First-principles data

Formula	System	Functional	Remark	Core-level Ru 3d5/2 binding energy (from the Fermi level, calibrated to one measured line) [eV]	Core-level Ru 3d5/2 binding-energy shift (relative to the substrate's own line) [eV]	Initial-state part of the Ru 3d5/2 shift (relative to the substrate's own line) [eV]	Final-state (screening) part of the Ru 3d5/2 shift (relative to the substrate's own line) [eV]
pristine Ru(0001)	surface Ru atom (bonded to 9 Ru, and to Si of the adsorbate; level with the adsorbate-free surface's top heavy atom; one of 2 alike) beside intact adsorbed SiCl2, areal coverage of 0.99 per square nanometer	r2SCAN ΔSCF on r2SCAN+rVV10 geometries	its lab check passed, but had no case like this; at best metastable, as a reacted form is lower	279.59	-0.41	-0.42	0.01